Calculated properties

When the band of the O-H stretch of hydrogen-bonded OH bonded to Hf and Si (one mode per cell) at the reacting site before the step O-HfBr3* + H2S → O-HfBr2(SH)* + HBr (earlier: HfBr4 binds at O-H and loses Br as HBr) on SiO2(101) (α-cristobalite, 4.9 single silanols/nm²) (in-plane cell area of 1.6 nm²) is calculated with DFT-PBEsol (remark: not checked against measurements; rough, from few k-points), the absolute IR intensity A per cell (E ∥ surface, both directions summed) is 950 km/mol.